{"compound": "CH₃CH₂OH* → CH₃CH₂O* + H* on Ir(111) at an hfac precoverage of 1.9 nm⁻²", "system": "1.61 nm² cell, hfac: hexafluoroacetylacetonate", "method": "harmonic transition-state theory on RPBE//rev-vdW-DF2", "remark": "the reactant is unbound in this method, so this means little", "log10(k_1/s⁻¹), forward step, T = 200 °C": 8.2, "log10(k_1/s⁻¹), forward step, T = 300 °C": 9.1, "log10(k_1/s⁻¹), forward step, T = 400 °C": 9.7}
{"compound": "reaction Rh(CH2CHCHCH2)(Cp)* → Rh(CH2CHCHCH)(Cp)* + H* on Rh(111) precovered with 10.2 O per nm²", "system": "in-plane cell area 1.57 nm²", "method": "harmonic transition-state theory on r²SCAN+rVV10//rev-vdW-DF2", "remark": "the same calculation in rev-vdW-DF2 missed its lab check on clean surfaces' barriers; an adsorbate's ring lies on the surface, and has nearly left its metal; the slab's lower magnetic state isn't used; may be too fast, as any rise to the separated fragments isn't counted", "log10(k_1/s⁻¹), forward step, T = 200 °C": -4.8, "log10(k_1/s⁻¹), forward step, T = 300 °C": -1.4, "log10(k_1/s⁻¹), forward step, T = 400 °C": 1.0}